Simulation summary

Task: estimate the HSE06 result for the (010) facet of monoclinic SbGaS2Te [Cc] (13.9 Å film) (remark: doubtful: it includes the strain energy of another functional's geometry).
Answer: surface formation energy 0.04 J/m²

Q: What does r2SCAN give for an Ag atom occupying a Pt lattice site (Ag(Pt)) (next to 1 Au, 10 Pt and 1 Sn) in monoclinic Pt4AuSn [P21/m] (1 in 16)?
A: The lattice parameter along the a axis is 4.826 Å, the b lattice parameter is 5.887 Å, the unit cell dimension c is 6.961 Å, the average distance from the dopant site to its 12 nearest neighbors is 2.868 Å and the lattice volume change on a per-atom basis is 0.538 %.

Task: estimate the HSE06 result for rhombohedral Pb2MgN6Ge6O6 [R-3].
Answer: computed energy gap 4.14 eV

Q: What does PBEsol give for a neutral Fe monovacancy (V(Fe)) (14-fold site) in tetragonal Ti3Fe4Ga [P4/mmm] (32-atom cell)?
A: The average outward displacement of the defect's nearest neighbors is -0.009 Å and the maximum host-atom displacement is 0.044 Å.

Task: estimate the PBEsol result for trigonal RbPtO6I [P312].
Answer: polycrystalline shear modulus in the Voigt-Reuss-Hill approximation 25.26 GPa, Hill-averaged Young's modulus 65.92 GPa, elastic tensor component C11 160.9 GPa, elastic tensor component C12 82.47 GPa and elastic tensor component C13 20.05 GPa

Task: estimate the TM result for a Bi atom occupying a W lattice site (Bi(W)) (site 1 of 2) in triclinic NbW2MoS8 [P1] (1 in 6) (remark: doubtful: it includes the strain energy of another functional's geometry).
Answer: substitution energy E_sub 4.66 eV

Q: What does r2SCAN give for the (110) surface of V2MoPd [P4/mmm] (8.7 Å film)?
A: The work function φ is 4.57 eV.

Task: estimate the PBEsol+DMFT result for the (100) facet of tetragonal NdRu2P2 [I4/mmm] (4.0 Å film) (remark: not the ground state).
Answer: long-time d-shell moment in the paramagnet (maximum over sites) 0.141 μ_B, maximum instantaneous local moment of a d shell 1.460 μ_B and quasiparticle mass enhancement factor m*/mb 1.145

Task: estimate the HSE06 result for rhombohedral SnZrO3 [R-3].
Answer: computed widest band gap in the vicinity of the Fermi level 2.941 eV and computed energy of the lowest unoccupied state relative to the highest occupied state 2.941 eV

Q: What does LDA give for the (11-20) facet of trigonal MgPbSnSe3 [P3m1] (4.1 Å film)?
A: The CBM depth below vacuum is 3.35 eV.

Task: estimate the BEEF-vdW result for the (110) facet of cubic MgRhCuSn [F-43m] (11.1 Å film) (remark: doubtful: it includes the strain energy of another functional's geometry).
Answer: surface formation energy 0.92 J/m²

Q: What does r2SCAN give for the (10-11) surface of Au2AgZn4 [R-3m] (3.7 Å film)?
A: The work function φ is 3.90 eV.

Task: estimate the r²SCAN+rVV10 result for a W atom occupying a Fe lattice site (W(Fe)) in tetragonal FePt3 [P4/mmm] (1 in 8).
Answer: substitution energy E_sub -0.23 eV

Task: estimate the AM05 result for a Br atom occupying a S lattice site (Br(S)) (site 1 of 3) in monoclinic Ti4PdS8 [C2/m] (1 in 16).
Answer: electronic DOS in a window of about ±0.4 eV centered on the Fermi energy 0.445 states/eV per atom

Task: estimate the HSE06 result for rhombohedral zinc monoxide [R3m].
Answer: computed widest band gap in the vicinity of the Fermi level 2.449 eV and computed energy of the lowest unoccupied state relative to the highest occupied state 2.449 eV
Measurements on ZnO (phase not stated) find a band gap of 3.35 eV (bulk literature value).

Q: What does PBEsol give for monoclinic Sc3Ti2TaN6 [C2/m]?
A: The lattice parameter along the a axis is 5.311 Å, the b lattice parameter is 9.193 Å and the unit cell dimension c is 5.354 Å.

Task: estimate the HISS result for the (010) facet of orthorhombic Nb8Ge [Fmmm] (9.7 Å film) (remark: doubtful: it includes the strain energy of another functional's geometry).
Answer: surface formation energy 2.91 J/m²

Task: estimate the r²SCAN+rVV10 result for cubic RhNiCuZn [F-43m].
Answer: formation energy per atom -0.10 eV atom⁻¹

Task: estimate the PET-MAD-S 1.6+D3(BJ) (machine-learned potential) result for orthorhombic KMg3CdP3 [Pmm2].
Answer: volume 23.2 Å^3/atom

Q: What does B1WC give for trigonal Fe3B7O13Cl boracite (remark: doubtful)?
A: The computed widest band gap in the vicinity of the Fermi level is 3.110 eV.

Q: What does OFR2 give for the (100) facet of tetragonal LaRuIrGa2 [I-4m2] (8.7 Å film) (remark: doubtful: it includes the strain energy of another functional's geometry)?
A: The surface formation energy is 1.78 J/m².

Task: estimate the HSE06 result for a Fe atom occupying a Mn lattice site (Fe(Mn)) (site 1 of 2) in monoclinic Mn3Rh2Se8 [C2/m] (1 in 6) (remark: not the ground state).
Answer: total spin magnetic moment of the cell 21 μ_B and maximum local spin moment 4.564 μ_B

Q: What does r²SCAN+SOC give for the (001) facet of orthorhombic diyttrium tritelluride [Fddd] (19.3 Å film) (remark: doubtful: it includes the strain energy of another functional's geometry)?
A: The surface formation energy is 0.41 J/m².

Q: What does HSE06 give for a neutral Ni vacancy (next to 2 Ir, 2 Ni and 6 Si) in Ir3Ni5Si8 [Cm] (32-atom cell, from the pure elements) (remark: doubtful: it includes the strain energy of another functional's geometry)?
A: The formation energy E_f is 2.56 eV.

Task: estimate the r2SCAN result for the (11-20) surface of VPd2Au [R3m] (4.1 Å film).
Answer: surface formation energy 1.66 J/m²

Q: What does PBEsol give for the (110) facet of cubic TaRuCoGa [F-43m] (4.3 Å film)?
A: The electronic DOS in a window of about ±0.2 eV centered on the Fermi energy is 0.582 states/eV per atom and the maximum local spin moment is 0.000 μ_B.

Q: What does rev-vdW-DF2 give for the (10-10) facet of hexagonal Mg2Rh [P-62m] (19.4 Å film) (remark: doubtful: it includes the strain energy of another functional's geometry)?
A: The surface formation energy is 1.30 J/m².

Q: What does SOGGA give for monoclinic Hg2SeS [Cm]?
A: The bulk modulus is 56 GPa.

Task: estimate the PBEsol result for a Li atom occupying a Cu lattice site (Li(Cu)) in cubic TaIrCu4 [F-43m] (1 in 16).
Answer: substitution energy E_sub -0.09 eV

Q: What does r²SCAN+rVV10 give for an Ir atom occupying a Nb lattice site (Ir(Nb)) in hexagonal Nb3S4 [P63/m] (1 in 12) (remark: doubtful: it includes the strain energy of another functional's geometry)?
A: The substitution energy E_sub is 3.34 eV.

Q: What does GW (G₀W₀@r²SCAN) give for the (100) facet of tetragonal magnesium dicarbide [P42/mnm] (3.9 Å film)?
A: The computed energy gap is 6.60 eV.

Q: What does PBEsol give for a neutral Pd monovacancy (v(Pd)) (site 2 of 5) in tetragonal ScVPd14 [P4/mmm] (32-atom cell)?
A: The electronic DOS in a window of about ±0.4 eV centered on the Fermi energy is 1.121 states/eV per atom, the spin polarisation of the electronic states near the Fermi level is 2.18 %, the total spin magnetic moment of the cell is 0.466 μ_B and the maximum local spin moment is 0.235 μ_B.